The model's 24 Al atoms bonded to five O in the amorphous Al2O3 in a stack of amorphous Al$_{2}$O$_{3}$ sandwiched between two Pt(111) electrodes was studied in PBEsol on r2SCAN geometries (remark: atoms' shifts narrowly missed their lab check; one small model of the interface; the shift's zero is unsure by a few tenths of an eV; the frozen core made Al's shifts 12% off in test molecules), where its mean Al 2p binding energy shift in the initial-state approximation, relative to the average binding energy in amorphous Al$_{2}$O$_{3}$ at 3–5.5 Å from the metal equals 0.29 eV, its lower end of the range of initial-state Al 2p XPS shifts relative to the mean line 3 to 5.5 Å away from the metal in amorphous Al$_{2}$O$_{3}$ equals -0.64 eV and its Al 2p ΔBE (initial state, max) vs. the a-Al$_{2}$O$_{3}$ average at 3–5.5 Å from the metal equals 0.92 eV.

Within PBEsol on HSE06 geometries, the model's 11 Al atoms bonded to five O in the amorphous Al2O3 in a stack of amorphous Al$_{2}$O$_{3}$ film on a β-Ga$_{2}$O$_{3}$($\bar{2}$01) substrate (remark: atoms' shifts narrowly missed their lab check; one small model of the interface; the glass has partly ordered; the frozen core made Al's shifts 12% off in test molecules) is found to have a mean Al 2p chemical shift (initial state) from the average binding energy in the bulk-like region of the amorphous Al$_{2}$O$_{3}$ of 0.25 eV, a min ΔE$_{B}$(Al 2p, initial state) relative to the amorphous Al$_{2}$O$_{3}$ interior mean of -0.25 eV and a max initial-state ΔE$_{B}$(Al 2p) relative to the average E$_{B}$ inside the amorphous Al$_{2}$O$_{3}$ of 0.61 eV.

The model's 7 Al atoms bonded to six O in the amorphous Al2O3 in a stack of amorphous Al$_{2}$O$_{3}$ film with TiN(001) top and bottom electrodes was studied in PBEsol on r2SCAN geometries (remark: atoms' shifts narrowly missed their lab check; one small model of the interface; the stack has a lower, rebuilt form; the shift's zero is unsure by a few tenths of an eV; the frozen core made Al's shifts 12% off in test molecules), where its mean Al 2p binding energy shift in the initial-state approximation, relative to the average binding energy in amorphous Al$_{2}$O$_{3}$ at 3–5.5 Å from the metal equals 0.03 eV, its lower end of the range of initial-state Al 2p XPS shifts relative to the mean line 3 to 5.5 Å away from the metal in amorphous Al$_{2}$O$_{3}$ equals -0.44 eV and its Al 2p ΔBE (initial state, max) vs. the a-Al$_{2}$O$_{3}$ average at 3–5.5 Å from the metal equals 0.41 eV.

The model's 20 Al atoms bonded to five O in the amorphous Al2O3 in a stack of Al$_{2}$O$_{3}$/SiO$_{2}$ (IL)/Si(001) was studied in PBEsol on HSE06 geometries (remark: atoms' shifts narrowly missed their lab check; one small model of the interface; the frozen core made Al's shifts 12% off in test molecules), where its mean Al 2p chemical shift (initial state) from the average binding energy in the bulk-like region of the amorphous Al$_{2}$O$_{3}$ equals 0.29 eV, its min ΔE$_{B}$(Al 2p, initial state) relative to the amorphous Al$_{2}$O$_{3}$ interior mean equals -0.40 eV and its max initial-state ΔE$_{B}$(Al 2p) relative to the average E$_{B}$ inside the amorphous Al$_{2}$O$_{3}$ equals 1.00 eV.